Q: What does mBEEF give for monoclinic PdPt₅ (C2/m) (remark: doubtful: it includes the strain energy of another functional's geometry)?
A: The formation enthalpy is 0.0 eV/atom.

Q: What does PBEsol+D3(BJ) give for tetragonal Cu₃SiTe₄ (I4̄2m) (remark: doubtful: it includes the strain energy of another functional's geometry)?
A: The formation enthalpy is 0.1 eV/atom.

Task: estimate the PBEsol result for monoclinic Y₄Sb₃Bi (P2/c).
Answer: formation enthalpy -1.1 eV/atom

Task: estimate the LDA result for tetragonal Rb₂NaSbO₄ (I4̄) (remark: doubtful: it includes the strain energy of another functional's geometry).
Answer: formation enthalpy -1.8 eV/atom

Q: What does SOGGA give for monoclinic Hg₅S₂Se₂Te (C2/m) (remark: doubtful: it includes the strain energy of another functional's geometry)?
A: The formation enthalpy is -0.1 eV/atom.

Q: What does HSE06 give for CdAl2O4 (Imma)?
A: The formation enthalpy is -2.3 eV/atom.
Experimentally, CdAl2O4 (phase not stated) has a formation enthalpy of -458.8 kcal/mol (298 K).

Task: estimate the SevenNet-0 (machine-learned potential) result for monoclinic GeMoSe₃Te (Pm) (remark: doubtful: it includes the strain energy of another functional's geometry).
Answer: formation enthalpy -0.3 eV/atom

Task: estimate the PET-OMat-S (machine-learned potential) result for tetragonal LuPt₂Ge₂ (I4/mmm).
Answer: formation enthalpy -0.7 eV/atom

Task: estimate the LDA result for tetragonal Ru₂CoAl₃ (P4/mmm) (remark: doubtful: it includes the strain energy of another functional's geometry).
Answer: formation enthalpy -0.6 eV/atom

Q: What does PBEsol give for Ca2ScIn9 (I4/mmm)?
A: The formation enthalpy is -0.4 eV/atom.

Q: What does r2SCAN+D3(BJ) give for monoclinic C₄H₄I₂ZnN₂ (C2/c)?
A: The formation enthalpy is -0.2 eV/atom.

Task: estimate the optB86b-vdW result for CO2 (R-3c) (remark: doubtful: it includes the strain energy of another functional's geometry).
Answer: formation enthalpy -1.4 eV/atom

Q: What does PET-MAD-S 1.6 (machine-learned potential) give for monoclinic CaSb₄ (P2₁/c)?
A: The formation enthalpy is -0.4 eV/atom.

Task: estimate the r2SCAN result for tetragonal ZnTi₄In₅ (P4/mmm).
Answer: formation enthalpy -0.1 eV/atom

Task: estimate the LDA result for tetragonal CrPt₂Cd (P4/mmm) (remark: doubtful: it includes the strain energy of another functional's geometry).
Answer: formation enthalpy -0.2 eV/atom

Q: What does MS-PBEl give for rhombohedral Co₂Se₃ (R3̄) (remark: doubtful: it includes the strain energy of another functional's geometry)?
A: The formation enthalpy is -0.3 eV/atom.

Q: What does PET-OMat-S (machine-learned potential) give for trigonal Sn₄Zn₂Se₅Te (P3m1)?
A: The formation enthalpy is -0.4 eV/atom.

Task: estimate the PBEsol result for Pt2PdFe9 (P4/mmm).
Answer: formation enthalpy 0.0 eV/atom

Task: estimate the r2SCAN result for orthorhombic Ta₄W₃Ru (Fmmm).
Answer: formation enthalpy -0.2 eV/atom

Q: What does LDA give for Pt2GeSi (Pmma) (remark: doubtful: it includes the strain energy of another functional's geometry)?
A: The formation enthalpy is -0.5 eV/atom.

Task: estimate the SevenNet-l3i5 (machine-learned potential) result for W2CoPt2Si4 (P3m1).
Answer: formation enthalpy -0.1 eV/atom

Q: What does vdW-DF-cx give for Ca8Pd (Fm-3m)?
A: The formation enthalpy is -0.2 eV/atom.

Q: What does r2SCAN give for rhombohedral Sn₂Si₆C₇Ge (R3m)?
A: The formation enthalpy is 0.2 eV/atom.

Q: What does BEEF-vdW give for Fe3Cu (Pm-3m) (remark: doubtful)?
A: The formation enthalpy is 0.1 eV/atom.